At the r2SCAN level, Tc replacing Si in β-Si₃N₄ (charge -1) shows a Bader charge of one N atom 1.9 Å from the defect center of -1.97 e, an average Bader charge of 2 N atoms 2.0 Å from the defect center of -2.06 e, a Bader charge of one N atom 2.1 Å from the defect center of -2.07 e, a Bader charge of one N atom 2.6 Å from the defect center of -2.28 e, a Bader charge of one Si atom 2.8 Å from the defect center of 3.08 e and an average Bader charge of 4 Si atoms 3.0 Å from the defect center of 3.08 e.